DFT results

We ran DFT (r2SCAN) on YPTe (Pnma) and found that its shortest P–P bond length is 2.45 Å, its Y–P nearest-neighbor distance is 2.87 Å and its Y–Te nearest-neighbor distance is 3.07 Å.
We ran DFT (r2SCAN) on Sr2Pd6BP (R-3m) and found that its Pd–B nearest-neighbor distance is 2.12 Å, its Pd–P nearest-neighbor distance is 2.45 Å and its Sr–Pd nearest-neighbor distance is 3.10 Å.
When Y3Pd5 (Cmcm) is calculated with DFT (r2SCAN), the shortest Pd–Pd bond length is 2.76 Å and the Y–Pd nearest-neighbor distance is 2.79 Å.
We ran DFT (r2SCAN) on Ca₈MgGa₂ (Immm) and found that its Ca–Ga nearest-neighbor distance is 3.22 Å, its shortest Ca–Ca bond length is 3.23 Å and its Ca–Mg nearest-neighbor distance is 3.44 Å.
We ran DFT (r2SCAN) on Ca₂Cu₅Au₁₂ (R-3m) and found that its shortest Cu–Cu bond length is 2.55 Å, its Cu–Au nearest-neighbor distance is 2.58 Å and its Ca–Au nearest-neighbor distance is 3.22 Å.
We ran DFT (r2SCAN) on Sm5Ru2O12 (C2/m) and found that its Ru–O nearest-neighbor distance is 1.93 Å and its Sm–O nearest-neighbor distance is 2.33 Å.
When Ag₇Zn₂Ga₃ (P2/m) is calculated with DFT (r2SCAN), the Ag–Zn nearest-neighbor distance is 2.65 Å, the shortest Ag–Ag bond length is 2.66 Å and the Ag–Ga nearest-neighbor distance is 2.76 Å.
When Hf₃Rh₄Zn (P4/mmm) is calculated with DFT (r2SCAN), the Hf–Rh nearest-neighbor distance is 2.76 Å and the Rh–Zn nearest-neighbor distance is 2.77 Å.
We ran r²SCAN+rVV10 on C₉H₁₃NO₆S (P2₁) and found that its H–O nearest-neighbor distance is 0.97 Å, its H–N nearest-neighbor distance is 1.03 Å, its C–H nearest-neighbor distance is 1.08 Å, its C–O nearest-neighbor distance is 1.22 Å, its shortest C–C bond length is 1.39 Å and its O–S nearest-neighbor distance is 1.45 Å.
When La₂NiAl₁₀ (I4/mmm) is calculated with DFT (r2SCAN), the shortest Al–Al bond length is 2.52 Å, the Ni–Al nearest-neighbor distance is 2.52 Å and the La–Al nearest-neighbor distance is 3.26 Å.
We ran r²SCAN+rVV10 on Sn₄SbTe₂S (P2/m) and found that its Sn–S nearest-neighbor distance is 2.95 Å, its Sn–Sb nearest-neighbor distance is 3.01 Å and its Sn–Te nearest-neighbor distance is 3.11 Å.
We ran DFT (r2SCAN) on La₃Mg₇Ga₄ (C2/m) and found that its Mg–Ga nearest-neighbor distance is 2.75 Å and its La–Ga nearest-neighbor distance is 3.29 Å.
When TiPd8Zn2 (Immm) is calculated with DFT (r2SCAN), the Pd–Zn nearest-neighbor distance is 2.56 Å and the Ti–Pd nearest-neighbor distance is 2.67 Å.
When K3IrO3 (P63/mmc) is calculated with DFT (r2SCAN), the Ir–O nearest-neighbor distance is 1.85 Å and the K–O nearest-neighbor distance is 2.65 Å.
When Rb₂Na₄ZnSn₂ (C2/m) is calculated with DFT (r2SCAN), the Zn–Sn nearest-neighbor distance is 2.57 Å, the Na–Zn nearest-neighbor distance is 3.19 Å and the Rb–Na nearest-neighbor distance is 3.48 Å.
When Ag₃BiS₃ (R-3) is calculated with DFT (r2SCAN), the Ag–S nearest-neighbor distance is 2.62 Å and the Bi–S nearest-neighbor distance is 2.79 Å.
When LiVCoAl (F-43m) is calculated with DFT (r2SCAN), the Li–Al nearest-neighbor distance is 2.48 Å, the Li–V nearest-neighbor distance is 2.48 Å and the V–Co nearest-neighbor distance is 2.48 Å.
When Ti₂NbZn₃ (P4/mmm) is calculated with DFT (r2SCAN), the Ti–Zn nearest-neighbor distance is 2.77 Å and the Nb–Zn nearest-neighbor distance is 2.82 Å.
We ran DFT (r2SCAN) on Cs2NiPu3O12 (R-3m) and found that its Pu–O nearest-neighbor distance is 1.86 Å, its Ni–O nearest-neighbor distance is 2.00 Å and its Cs–O nearest-neighbor distance is 3.22 Å.
When Ba₂Pt₆BP (R-3m) is calculated with DFT (r2SCAN), the Pt–B nearest-neighbor distance is 2.24 Å, the Pt–P nearest-neighbor distance is 2.44 Å and the Ba–Pt nearest-neighbor distance is 3.30 Å.
We ran r²SCAN+rVV10 on K₂NaUTe₄ (P2/m) and found that its U–Te nearest-neighbor distance is 2.93 Å, its Na–Te nearest-neighbor distance is 3.17 Å and its K–Te nearest-neighbor distance is 3.41 Å.
When Fe₂NiPt₄Cu (P4mm) is calculated with DFT (r2SCAN), the Ni–Pt nearest-neighbor distance is 2.60 Å, the Fe–Pt nearest-neighbor distance is 2.65 Å and the Pt–Cu nearest-neighbor distance is 2.65 Å.
When Cs₂PaI₂Br₄ (C2/m) is calculated with r²SCAN+rVV10, the Pa–Br nearest-neighbor distance is 2.79 Å, the Pa–I nearest-neighbor distance is 3.04 Å and the Cs–Br nearest-neighbor distance is 3.84 Å.
When Cs₃Tl(SeO₄)₂ (P-3m1) is calculated with DFT (r2SCAN), the Se–O nearest-neighbor distance is 1.63 Å, the Tl–O nearest-neighbor distance is 2.77 Å and the Cs–O nearest-neighbor distance is 2.91 Å.
When ZrZnGe (I4/mmm) is calculated with DFT (r2SCAN), the Zr–Ge nearest-neighbor distance is 2.71 Å and the Zn–Ge nearest-neighbor distance is 2.74 Å.
We ran DFT (r2SCAN) on Ca₃Ag₄Al₄ (I-43m) and found that its Ag–Al nearest-neighbor distance is 2.47 Å and its Ca–Ag nearest-neighbor distance is 3.26 Å.
When Li₂TlBi₃S₆ (C2/m) is calculated with DFT (r2SCAN), the Li–S nearest-neighbor distance is 2.54 Å, the Bi–S nearest-neighbor distance is 2.62 Å and the Tl–S nearest-neighbor distance is 3.05 Å.
When CsPd₂Cl₈ (P2/m) is calculated with r²SCAN+rVV10, the Pd–Cl nearest-neighbor distance is 2.29 Å and the Cs–Cl nearest-neighbor distance is 3.48 Å.
When CuCr₄SnSe₈ (F-43m) is calculated with DFT (r2SCAN), the Cu–Se nearest-neighbor distance is 2.47 Å, the Cr–Se nearest-neighbor distance is 2.53 Å and the Sn–Se nearest-neighbor distance is 2.62 Å.
We ran r²SCAN+rVV10 on C₁₅H₁₃N₃ (P2₁) and found that its C–H nearest-neighbor distance is 1.08 Å, its shortest N–N bond length is 1.31 Å, its C–N nearest-neighbor distance is 1.34 Å and its shortest C–C bond length is 1.38 Å.
When Ba4GeAs4 (P42/nmc) is calculated with r²SCAN+rVV10, the Ge–As nearest-neighbor distance is 2.49 Å and the Ba–Ge nearest-neighbor distance is 3.30 Å.
When Y₃Mg₃PdCuAu (P-6) is calculated with DFT (r2SCAN), the Mg–Cu nearest-neighbor distance is 2.69 Å, the Mg–Au nearest-neighbor distance is 2.94 Å, the Mg–Pd nearest-neighbor distance is 2.96 Å and the Y–Pd nearest-neighbor distance is 2.99 Å.